| crystal | symmetry | system | functional | result |
|---|---|---|---|---|
| La4CaSe5 | I4/m, No. 87 | neutral antisite Ca on the La sublattice (Ca(La)), 30-atom supercell | DFT (r2SCAN) | density of states within about 0.4 eV of the Fermi energy 0.471 states/eV per atom |
| Ir5CrV4 | P4/mmm, No. 123 | (101) surface plane, 10.7 Å thick film | r2SCAN+rVV10 | density of states within about 0.2 eV of the Fermi energy 0.901 states/eV per atom |